With r2SCAN+rVV10, we obtain for the reaction Si-H + H2O → Si-OH + H2 of one molecule with one Si-H bond in a-SiN:H ([H] = 20 at.%, cell composition Si44N62H26) (at one 1.49 Å bond picked for a low transition state, with the attacked Si bonded to 1 H and 3 N, and the leaving H to 1 Si, with the molecule beside it, before it reacts) (remark: the glass is a bond-switching model) a distance from the attacked Si to the leaving H of 1.48 Å, a distance from the attacked Si to the molecule's O of 3.32 Å, a distance from the molecule's O to the transferred H of 0.97 Å and a distance from the leaving H to the transferred H of 2.61 Å.